BaSrZr2O6 (Imm2), +2% uniaxial strain parallel to [100] / rSCAN / atomic volume 14.5 Å³/atom
Cr5NiTe8 (P2/m), -1.5% biaxial strain in the (001) plane, other dimensions held / PBEsol+DMFT / largest paramagnetic-state d-shell local moment at long times 3.311 μB / maximum short-time (τ = 0) d-shell moment 3.557 μB
Cd3BeSSe3 (P3m1) / PET-MAD-S 1.6 (machine-learned potential) / atomic volume 25.1 Å³/atom
Ba2CN2Cl2 (C2/m) / GGA-PBEsol / average of the 3 shortest interatomic distances from the Ba site 2.753 Å
La6BiSbO6 (Cm) / GGA-PBEsol / average electron effective mass 0.83 mₑ
chalcopyrite magnesium silicon arsenide, shear strain of +1.5% between the [100] and [001] directions / HSE / strong optical absorption onset E_onset at 10 μm⁻¹ 3.008 eV / reflectivity at 589 nm 27.16 % / n at 589 nm 3.177 / k (589 nm) 0.001 / n at 193 nm 1.843 / k (193 nm) 2.542
Sc6PtSe2 (P-62m) / HISS+SOC / calculated Eg 0.00 eV
CdTiWO6 (P-31c) / r²SCAN / average electron effective mass 1.49 mₑ
HfAu2 (I4/mmm), at a pressure of 6 GPa / r²SCAN (remark: without LO-TO splitting) / highest-frequency Γ mode without LO–TO splitting 156 cm^-1
Ba2SBr2 (R-3m), lattice fixed to that of Pb2SBr2 / TASK / calculated direct band gap 4.399 eV
ScInSe2 (P-3m1) / r²SCAN / formation enthalpy -1.34 eV per atom
ordered Sr0.5Ca0.5Bi3 (Amm2) / rMS-RPBEl (remark: doubtful: it includes the strain energy of another functional's geometry) / E − E(P4/mmm ordering) -0.216 meV per atom